DFT results

HfSn3Se8 (#166); DFT (PBE) (remark: doubtful); density of states within about 0.4 eV of the Fermi level 0.252 states/eV per atom